Calculated properties

corundum (Al2O3), Co(i), charge +2, spin 3/2, about Ci symmetry, nucleus: Al with 6 O at 1.81 to 2.08 Å, 2.84 Å from the atom with the most spin, mean of 2 alike
functional: r²SCAN on HSE06 geometries
quadrupole coupling eQVzz/h of ²⁷Al: -2.56 MHz
net spin on the atom (in its Voronoi cell): 0.000 electrons